Calculated properties

Within r²SCAN on r²SCAN+rVV10 geometries, a C atom (bonded to 3 H and Ga, and to Zr of the surface) of intact adsorbed GaMe3 on clean monoclinic ZrO2(-111) surface (0.75 nm⁻² coverage) is found to have a Bader charge of C (ground state) of -0.55 e, a Bader charge of C (with the core hole, counting its charge) of -1.29 e and an adsorbate's gain of Bader electrons with the core hole (which overstates the charge transfer) of 0.15. Within DFT (r2SCAN), an In atom (bonded to 5 O at 2.03 to 2.35 Å) (the higher in coupling of 2 such) in amorphous In-Ga-Zn oxide (In:Ga:Zn = 3:1:1) (defect-free, quenched sample 7) (remark: such values missed their lab check, which had only other elements; a learned potential made the glass) is found to have a quadrupole coupling C_Q of ¹¹⁵In of 274 MHz and a field-gradient asymmetry η of 0.88. Within optB86b-vdW on r²SCAN geometries, Sc incorporated on the Al sublattice in NiAl [Pm-3m] (rich limits from the elemental reference phases or the onset of spontaneous vacancy formation, neglecting secondary compound phases) (remark: not checked against measurements) is found to have a solution energy (Ni-rich, Sc from bulk Sc) of -0.89 eV and a solution energy (Al-rich, Sc from bulk Sc) of 0.17 eV. Within BEEF-vdW + harmonic transition-state theory on rescaled rev-vdW-DF2 geometries and vibrations, inward hopping of S at the Mo (111) facet (1.9 S atoms/nm² coverage, out of the favoured surface site into the favoured site 2.15 to 4.3 Å below the surface) (remark: not checked against measurements; the saddle leads to a state with a displaced host atom) is found to have a log10 of the rate constant in s⁻¹ (200 °C) of -57.7, a log10 of the rate constant in s⁻¹ (300 °C) of -45.5 and a log10 of the rate constant in s⁻¹ (400 °C) of -37.0. Within HSE06 on r²SCAN geometries, a Zn atom (bonded to 4 O; to 5 O without the defect; 3.15 Å from the defect) at an O vacancy (charge +2; the missing O was bonded to 2 Ga and 1 Zn; nearest metals Ga at 1.8 Å, Zn at 1.9 Å, Ga at 2.7 Å, In at 3.1 Å and Zn at 3.1 Å) in amorphous indium gallium zinc oxide with an atomic ratio of In:Ga:Zn = 1:3:6 (remark: such values missed their lab check; a learned potential made the glass) is found to have a quadrupole coupling C_Q of ⁶⁷Zn of -15.7 MHz. The Zr–Zr complex (Zr_Si–Zr_Si) in alpha-quartz SiO2 (total magnetic moment 0 μB for q = 0 and 1 μB for q = -1, metastable configuration at q = -1) was studied in DD-r²SCAN + one-dimensional multiphonon theory with HSE06 coupling (remark: the same atoms are lower as another defect; the pair isn't bound at some charges; one vibration describes it poorly; such values missed their lab check badly, and real capture can be far faster), where its direct multiphonon capture cross-section at 300 K (electron capture at charge 0) equals 4.6e-14 cm². N2(ads) on NH-precovered Rh(211) with a NH areal density of 9.4 × 10^14 cm⁻² (surface cell area 1.07 nm²) was studied in rev-vdW-DF2 (remark: this method missed its lab check on clean surfaces), where its adsorption energy (negative if bound) equals -0.27 eV and its change in adsorption energy from the clean surface (positive if weaker) equals 0.56 eV. Pd diffusion by exchange with a vacancy in MoSi2 [I4/mmm] (on the Mo sublattice, in a pair with one Mo vacancy) was studied in DFT (r2SCAN), where its Bader charge of Pd (in the lowest state) equals -0.64 e, its magnetic moment of Pd (in the lowest state) equals 0 μB, its relaxation volume (in the lowest state) equals -1.0 Å³, its shortest Pd-Si distance (in the lowest state) equals 2.58 Å and its shortest Pd-Mo distance (in the lowest state) equals 3.16 Å.